{"formula": "copper selenide (CuSe₂)", "sg": "Pa3̄, cubic", "case": "neutral Cu-site vacancy (V_Cu), 24-site supercell", "xc": "PBEsol", "mean outward shift of the defect site's first shell of neighbours [Å]": 0.021, "largest shift of a host atom [Å]": 0.054}